When SiH3(NiPr2)(ads) on clean W(110) (coverage 0.88 per nm², reacted: split into SiC6H16N (on W) and H (on W), 1 C-H bond opened) is calculated with vdW-DF2 (remark: the same calculation in r2SCAN+rVV10 missed its lab check; other products may be lower), the reactive adsorption energy relative to the gas-phase molecule (negative = exothermic) is -1.79 eV.